Calculated properties

PBEsol, harmonic predicts that rock salt yttrium bismuthide (Fm-3m) has a lowest optical phonon at Γ (negative if imaginary) by PBEsol of 147 cm⁻¹, a highest phonon at Γ without the LO shift by PBEsol of 147 cm⁻¹, a lowest phonon among the waves that double the cell (negative if imaginary) by PBEsol of 48 cm⁻¹, a most imaginary phonon (negative, or 0 if there is none) by PBEsol of 0 cm⁻¹, a top of the phonon spectrum by PBEsol of 168 cm⁻¹ and a mean phonon frequency by PBEsol of 106 cm⁻¹.
PBEsol, harmonic gives Sr2TiNbO5S (P4mm) a lowest optical phonon at Γ (negative if imaginary) by PBEsol of 78 cm⁻¹, a highest phonon at Γ without the LO shift by PBEsol of 635 cm⁻¹, a lowest phonon among the waves that double the cell (negative if imaginary) by PBEsol of 42 cm⁻¹, a most imaginary phonon (negative, or 0 if there is none) by PBEsol of 0 cm⁻¹, a top of the phonon spectrum by PBEsol of 793 cm⁻¹ and a mean phonon frequency by PBEsol of 295 cm⁻¹.
PBEsol, harmonic gives RuGe (Pm-3m) (element: Ge) a lowest optical phonon at Γ (negative if imaginary) by PBEsol of 169 cm⁻¹, a highest phonon at Γ without the LO shift by PBEsol of 169 cm⁻¹, a lowest phonon among the waves that double the cell (negative if imaginary) by PBEsol of 114 cm⁻¹, a most imaginary phonon (negative, or 0 if there is none) by PBEsol of 0 cm⁻¹, a top of the phonon spectrum by PBEsol of 286 cm⁻¹ and a mean phonon frequency by PBEsol of 179 cm⁻¹.
PBEsol, harmonic gives TiTcRuSb (P4/nmm) (element: Sb) a lowest optical phonon at Γ (negative if imaginary) by PBEsol of 123 cm⁻¹, a highest phonon at Γ without the LO shift by PBEsol of 300 cm⁻¹, a lowest phonon among the waves that double the cell (negative if imaginary) by PBEsol of 84 cm⁻¹, a most imaginary phonon (negative, or 0 if there is none) by PBEsol of 0 cm⁻¹, a top of the phonon spectrum by PBEsol of 327 cm⁻¹ and a mean phonon frequency by PBEsol of 192 cm⁻¹.
PBEsol, harmonic predicts that PdSiSe (P213) has a lowest optical phonon at Γ (negative if imaginary) by PBEsol of 111 cm⁻¹, a highest phonon at Γ without the LO shift by PBEsol of 344 cm⁻¹, a lowest phonon among the waves that double the cell (negative if imaginary) by PBEsol of 73 cm⁻¹, a most imaginary phonon (negative, or 0 if there is none) by PBEsol of 0 cm⁻¹, a top of the phonon spectrum by PBEsol of 365 cm⁻¹ and a mean phonon frequency by PBEsol of 217 cm⁻¹.
PBEsol, harmonic gives cesium tellurium iodide (Fm-3m) (element: Cs) a lowest optical phonon at Γ (negative if imaginary) by PBEsol of 12 cm⁻¹, a highest phonon at Γ without the LO shift by PBEsol of 161 cm⁻¹, a lowest phonon among the waves that double the cell (negative if imaginary) by PBEsol of 14 cm⁻¹, a most imaginary phonon (negative, or 0 if there is none) by PBEsol of 0 cm⁻¹, a top of the phonon spectrum by PBEsol of 179 cm⁻¹ and a mean phonon frequency by PBEsol of 61 cm⁻¹.
PBEsol, harmonic predicts that uranium dinitride (Fm-3m) has a lowest optical phonon at Γ (negative if imaginary) by PBEsol of 313 cm⁻¹, a highest phonon at Γ without the LO shift by PBEsol of 514 cm⁻¹, a lowest phonon among the waves that double the cell (negative if imaginary) by PBEsol of 111 cm⁻¹, a most imaginary phonon (negative, or 0 if there is none) by PBEsol of -136 cm⁻¹ and a top of the phonon spectrum by PBEsol of 690 cm⁻¹.
PBEsol, harmonic predicts that SrAu2Al2 (I4/mmm) (element: Au) has a lowest optical phonon at Γ (negative if imaginary) by PBEsol of 71 cm⁻¹, a highest phonon at Γ without the LO shift by PBEsol of 280 cm⁻¹, a lowest phonon among the waves that double the cell (negative if imaginary) by PBEsol of 46 cm⁻¹, a most imaginary phonon (negative, or 0 if there is none) by PBEsol of 0 cm⁻¹, a top of the phonon spectrum by PBEsol of 297 cm⁻¹ and a mean phonon frequency by PBEsol of 150 cm⁻¹.